First-principles data

Crystal	Space group	Case	Functional	Remark	Result
Zr3PdZn2	P4/mmm, #123	neutral Zn vacancy, 24-atom cell, chemical potentials of the pure elements	MACE-MPA-0 (machine-learned potential)	-	energy of formation 1.66 eV
La2Y3ScTe6	P-1, #2	neutral La antisite on the Y site (site 1 of 2), 36-atom cell, chemical potentials of the pure elements	DFT (LDA)	doubtful: it includes the strain energy of another functional's geometry	energy of formation -0.63 eV
KCoCl3	P6_3/mmc, #194	(10-10) slab, 11.8 Å thick film	DFT-PBEsol	-	surface energy σ 0.10 J m⁻²
WRh3	P6_3/mmc, #194	substitutional As on the Rh site, on 1 of 18 sublattice sites	SCAN	doubtful: it includes the strain energy of another functional's geometry	substitution energy 1.22 eV
Nb3WS8	Cm, #8	substitutional Sc on the Nb site (site 2 of 3), on 1 of 9 sublattice sites	rVV10	-	density of states within about 0.4 eV of the Fermi energy 0.514 states/eV per atom
Co2Ni2Cu3	Cm	-	SevenNet-0 (machine-learned potential)	-	atomic volume 11.3 Å3/atom
K2NaH3Cl6	C2/m, #12	-	DFT-HSE06	-	density 1.534 g cm⁻³; average distance from each atom to its closest neighbor 1.929 Å; unit-cell parameter a 8.155 Å; b-axis lattice constant 14.13 Å; unit-cell edge length c 6.543 Å; β (conventional cell) 114.5 °
Pt2AgAuGa4	Pm, #6	-	WC	doubtful: it includes the strain energy of another functional's geometry	E_form -0.38 eV atom⁻¹
BaTa5O8	P4/m	neutral O vacancy (site 2 of 2), 28-atom cell, from the pure elements	DFT-r2SCAN	-	energy of formation 6.13 eV
VPt5Ni6	Immm, #71	-	DFT-PBEsol	-	atomic volume 12.5 Å3/atom
Mo3VSe8	P-6m2, #187	substitutional Ga on the Mo site (site 2 of 2), on 1 of 9 sublattice sites	SevenNet-0 (machine-learned potential)	doubtful: it includes the strain energy of another functional's geometry	substitution energy 2.23 eV
ε-Cu3Sn	Pmmn, #59	(001) slab, 4.8 Å thick film	DFT-PBEsol	-	surface energy σ 0.92 J m⁻²